Simulation summary

trigonal BaGaHSn (space group P3m1) was studied in HSE06 + spin-orbit coupling, where its undoped carriers of each sign (600 K) equals 1.4e+16 per cm³ and its undoped carriers of each sign (900 K) equals 3.6e+17 per cm³.